Computed values

We ran r²SCAN on TiCrS2 (space group No. 164) (remark: doubtful: it includes the strain energy of another functional's geometry) and found that its ΔE_f is -1.2 eV/atom.
When NaCuSe (space group No. 129) is calculated with PBEsol, the ΔE_f is -0.6 eV/atom.